LAK on r2SCAN geometries run on amorphous InGaZnO4 (cooled at 270 K/ps), O atom (bonded to 1 In, 1 Ga and 2 Zn; 2.62 Å from the defect) at interstitial H (charge -1; as H on metal; nearest metals Zn at 1.7 Å, Zn at 1.7 Å, Zn at 2.4 Å, Zn at 2.5 Å and Zn at 3.0 Å) (remark: such values missed their lab check; a learned potential made the glass; usually not the lowest form at this charge) finished: nuclear quadrupole coupling constant C_Q of ¹⁷O = 3.54 MHz